orthorhombic NaScTiO4 (Pmc2_1, no. 26) | r²SCAN+rVV10 (remark: or more) | m*e along the heaviest axis 50 m_e